First-principles data

Ni substituting for Al at the Σ3 (111)[1-10] symmetric tilt grain boundary in CsCl-type NiAl, substituting for Al 1.8 Å from the boundary plane, one antisite atom per 0.57 nm²; DFT (r2SCAN) (remark: not checked against measurements); segregation energy relative to a substitutional site in bulk NiAl (negative = favorable segregation): 0.08 eV